DFT results

amorphous InGaZnO4 (cooled at 270 K/ps), Ga atom (bonded to 4 O; 2.83 Å from the defect) at interstitial H (charge -1; as a hydroxyl; nearest metals Ga at 2.3 Å, Ga at 2.8 Å, In at 3.3 Å, In at 3.3 Å and In at 3.6 Å) / r²SCAN (remark: not checked against measurements; a learned potential made the glass; metals trap two of the electrons, and in HSE06 such forms are almost never as stable as charge +1; without the cell's charged background, about 0.2 eV higher per unit of positive charge; with the core hole its sign may differ) / initial-state Ga 1s core-level shift (CLS) from the mean Ga binding energy in the defect-free film 0.62 eV / Ga 1s binding energy shift in the initial-state approximation, relative to the same atom without the defect 0.02 eV
amorphous In-Ga oxide (In:Ga = 1:1), Ga atom (bonded to 4 O; 3.84 Å from the defect) at interstitial H (charge -1; as H on metal; nearest metals In at 1.9 Å, In at 2.3 Å, In at 2.7 Å, In at 3.2 Å and Ga at 3.4 Å) / r²SCAN (remark: not checked against measurements; a learned potential made the glass; usually not the lowest form at this charge; without the cell's charged background, about 0.2 eV higher per unit of positive charge; with the core hole its sign may differ) / initial-state Ga 1s core-level shift (CLS) from the mean Ga binding energy in the defect-free film 0.54 eV / Ga 1s binding energy shift in the initial-state approximation, relative to the same atom without the defect -0.02 eV
amorphous In-Ga-Zn-O (In:Ga:Zn = 4:1:1), Ga atom (bonded to 4 O; 3.63 Å from the defect) at an O vacancy (charge +2; the missing O was bonded to 3 In and 1 Zn; nearest metals In at 2.3 Å, In at 2.4 Å, In at 2.4 Å, Zn at 2.7 Å and Ga at 3.6 Å) / r²SCAN (remark: not checked against measurements; a learned potential made the glass; includes a lasting rearrangement of the glass; without the cell's charged background, about 0.2 eV higher per unit of positive charge; with the core hole its sign may differ) / initial-state Ga 1s core-level shift (CLS) from the mean Ga binding energy in the defect-free film -0.25 eV / Ga 1s binding energy shift in the initial-state approximation, relative to the same atom without the defect 0.05 eV
amorphous In-Ga-Zn-O (In:Ga:Zn = 3:1:2), Ga atom (bonded to 4 O; 3.40 Å from the defect) at interstitial H (charge -1; as H on metal; nearest metals Zn at 1.6 Å, Zn at 1.7 Å, Ga at 3.1 Å, In at 3.3 Å and In at 3.3 Å) / r²SCAN (remark: not checked against measurements; a learned potential made the glass; usually not the lowest form at this charge; without the cell's charged background, about 0.2 eV higher per unit of positive charge; with the core hole its sign may differ) / initial-state Ga 1s core-level shift (CLS) from the mean Ga binding energy in the defect-free film -0.38 eV / Ga 1s binding energy shift in the initial-state approximation, relative to the same atom without the defect -0.05 eV
amorphous In-Ga-Zn-O (In:Ga:Zn = 1:3:6), Ga atom (bonded to 4 O; 3.07 Å from the defect) at an O vacancy (charge +2; the missing O was bonded to 1 In, 2 Ga and 1 Zn; nearest metals Zn at 2.3 Å, In at 2.6 Å, Ga at 2.8 Å, Ga at 2.9 Å and Ga at 3.1 Å) / r²SCAN (remark: not checked against measurements; a learned potential made the glass; without the cell's charged background, about 0.2 eV higher per unit of positive charge; with the core hole its sign may differ) / initial-state Ga 1s core-level shift (CLS) from the mean Ga binding energy in the defect-free film 0.03 eV / Ga 1s binding energy shift in the initial-state approximation, relative to the same atom without the defect -0.17 eV
amorphous In-Ga-Zn-O (In:Ga:Zn = 2:1:2), Ga atom (bonded to 4 O; to 5 O without the defect; 3.35 Å from the defect) at an O vacancy holding one H (charge -1; as H on metal; the missing O was bonded to 1 In, 1 Ga and 2 Zn; nearest metals Ga at 1.5 Å, In at 1.9 Å, Zn at 2.2 Å, In at 3.0 Å and In at 3.6 Å) / r²SCAN (remark: not checked against measurements; a learned potential made the glass; metals trap two of the electrons, and in HSE06 such forms are almost never as stable as charge +1; without the cell's charged background, about 0.2 eV higher per unit of positive charge; with the core hole its sign may differ) / initial-state Ga 1s core-level shift (CLS) from the mean Ga binding energy in the defect-free film 0.35 eV / Ga 1s binding energy shift in the initial-state approximation, relative to the same atom without the defect 0.09 eV
amorphous Ga-Zn oxide (Ga:Zn = 2:1), Ga atom (bonded to 5 O; 2.88 Å from the defect) at interstitial H (charge -1; as a hydroxyl; nearest metals Ga at 2.4 Å, Zn at 2.4 Å, Ga at 2.7 Å, Ga at 2.9 Å and Ga at 2.9 Å) / r²SCAN (remark: not checked against measurements; a learned potential made the glass; metals trap two of the electrons, and in HSE06 such forms are almost never as stable as charge +1; includes a lasting rearrangement of the glass; without the cell's charged background, about 0.2 eV higher per unit of positive charge; with the core hole its sign may differ) / initial-state Ga 1s core-level shift (CLS) from the mean Ga binding energy in the defect-free film 0.09 eV / Ga 1s binding energy shift in the initial-state approximation, relative to the same atom without the defect 0.13 eV
amorphous In-Ga-Zn-O (In:Ga:Zn = 2:1:3), Ga atom (bonded to 4 O; 3.68 Å from the defect) at interstitial H (charge -1; as a hydroxyl; nearest metals Zn at 2.4 Å, Zn at 2.6 Å, In at 2.7 Å, In at 2.7 Å and Zn at 2.8 Å) / r²SCAN (remark: not checked against measurements; a learned potential made the glass; it may ionize in a larger cell; metals trap two of the electrons, and in HSE06 such forms are almost never as stable as charge +1; includes a lasting rearrangement of the glass; without the cell's charged background, about 0.2 eV higher per unit of positive charge; with the core hole its sign may differ) / initial-state Ga 1s core-level shift (CLS) from the mean Ga binding energy in the defect-free film 0.04 eV / Ga 1s binding energy shift in the initial-state approximation, relative to the same atom without the defect -0.09 eV
amorphous In-Ga oxide (In:Ga = 2:1), Ga atom (bonded to 6 O; 3.69 Å from the defect) at interstitial H (charge +1; as a hydroxyl; nearest metals Ga at 2.5 Å, Ga at 2.6 Å, Ga at 2.6 Å, In at 2.8 Å and In at 2.9 Å) / r²SCAN (remark: not checked against measurements; a learned potential made the glass; without the cell's charged background, about 0.2 eV higher per unit of positive charge; with the core hole its sign may differ) / initial-state Ga 1s core-level shift (CLS) from the mean Ga binding energy in the defect-free film -0.12 eV / Ga 1s binding energy shift in the initial-state approximation, relative to the same atom without the defect 0.00 eV
amorphous In-Ga-Zn-O (In:Ga:Zn = 1:1:2), Ga atom (bonded to 4 O; 2.71 Å from the defect) at interstitial H (charge -1; as a hydroxyl; nearest metals Zn at 2.4 Å, Ga at 2.6 Å, Ga at 2.7 Å, Zn at 3.0 Å and Ga at 3.0 Å) / r²SCAN (remark: not checked against measurements; a learned potential made the glass; metals trap two of the electrons, and in HSE06 such forms are almost never as stable as charge +1; without the cell's charged background, about 0.2 eV higher per unit of positive charge; with the core hole its sign may differ) / initial-state Ga 1s core-level shift (CLS) from the mean Ga binding energy in the defect-free film -0.27 eV / Ga 1s binding energy shift in the initial-state approximation, relative to the same atom without the defect 0.09 eV
amorphous In-Ga-Zn-O (In:Ga:Zn = 2:2:1), Ga atom (bonded to 4 O; 2.84 Å from the defect) at interstitial H (charge -1; as H on metal; nearest metals Ga at 1.8 Å, In at 1.9 Å, Ga at 2.8 Å, In at 3.1 Å and In at 3.3 Å) / r²SCAN (remark: not checked against measurements; a learned potential made the glass; usually not the lowest form at this charge; without the cell's charged background, about 0.2 eV higher per unit of positive charge; with the core hole its sign may differ) / initial-state Ga 1s core-level shift (CLS) from the mean Ga binding energy in the defect-free film -0.26 eV / Ga 1s binding energy shift in the initial-state approximation, relative to the same atom without the defect -0.11 eV
amorphous Ga-Zn oxide (Ga:Zn = 1:2), Ga atom (bonded to 4 O; 3.63 Å from the defect) at an O vacancy holding one H (charge +1; as H on metal; the missing O was bonded to 2 Ga and 2 Zn; nearest metals Ga at 1.7 Å, Zn at 2.5 Å, Zn at 2.7 Å, Zn at 3.4 Å and Ga at 3.6 Å) / r²SCAN (remark: not checked against measurements; a learned potential made the glass; includes a lasting rearrangement of the glass; without the cell's charged background, about 0.2 eV higher per unit of positive charge; with the core hole its sign may differ) / initial-state Ga 1s core-level shift (CLS) from the mean Ga binding energy in the defect-free film -0.20 eV / Ga 1s binding energy shift in the initial-state approximation, relative to the same atom without the defect -0.13 eV
Ga2O3 (amorphous), Ga atom (bonded to 4 O; 2.75 Å from the defect) at interstitial H (charge -1; as H on metal; nearest metals Ga at 1.6 Å, Ga at 2.3 Å, Ga at 2.6 Å, Ga at 2.7 Å and Ga at 3.1 Å) / r²SCAN (remark: not checked against measurements; a learned potential made the glass; usually not the lowest form at this charge; includes a lasting rearrangement of the glass; without the cell's charged background, about 0.2 eV higher per unit of positive charge; with the core hole its sign may differ) / initial-state Ga 1s core-level shift (CLS) from the mean Ga binding energy in the defect-free film 0.18 eV / Ga 1s binding energy shift in the initial-state approximation, relative to the same atom without the defect -0.07 eV
amorphous In-Ga-Zn-O (In:Ga:Zn = 1:4:1), Ga atom (bonded to 4 O; 2.93 Å from the defect) at interstitial H (charge -1; as a hydroxyl; nearest metals Ga at 2.4 Å, Ga at 2.5 Å, Ga at 2.9 Å, In at 3.1 Å and Ga at 3.3 Å) / r²SCAN (remark: not checked against measurements; a learned potential made the glass; metals trap two of the electrons, and in HSE06 such forms are almost never as stable as charge +1; without the cell's charged background, about 0.2 eV higher per unit of positive charge; with the core hole its sign may differ) / initial-state Ga 1s core-level shift (CLS) from the mean Ga binding energy in the defect-free film 0.26 eV / Ga 1s binding energy shift in the initial-state approximation, relative to the same atom without the defect 0.05 eV
amorphous In-Ga-Zn oxide (In:Ga:Zn = 1:3:2), Ga atom (bonded to 4 O; 2.82 Å from the defect) at interstitial H (charge -1; as H on metal; nearest metals Zn at 1.7 Å, In at 1.8 Å, Ga at 2.8 Å, In at 3.2 Å and Zn at 3.2 Å) / r²SCAN (remark: not checked against measurements; a learned potential made the glass; the structure isn't a minimum in HSE06; usually not the lowest form at this charge; without the cell's charged background, about 0.2 eV higher per unit of positive charge; with the core hole its sign may differ) / initial-state Ga 1s core-level shift (CLS) from the mean Ga binding energy in the defect-free film -0.29 eV / Ga 1s binding energy shift in the initial-state approximation, relative to the same atom without the defect -0.09 eV
amorphous In-Ga-Zn-O (In:Ga:Zn = 2:1:1), Ga atom (bonded to 4 O; 2.79 Å from the defect) at interstitial H (charge -1; as a hydroxyl; nearest metals Zn at 2.5 Å, Zn at 2.6 Å, In at 2.6 Å, In at 2.8 Å and Ga at 2.8 Å) / r²SCAN (remark: not checked against measurements; a learned potential made the glass; metals trap two of the electrons, and in HSE06 such forms are almost never as stable as charge +1; includes a lasting rearrangement of the glass; without the cell's charged background, about 0.2 eV higher per unit of positive charge; with the core hole its sign may differ) / initial-state Ga 1s core-level shift (CLS) from the mean Ga binding energy in the defect-free film 0.33 eV / Ga 1s binding energy shift in the initial-state approximation, relative to the same atom without the defect 0.56 eV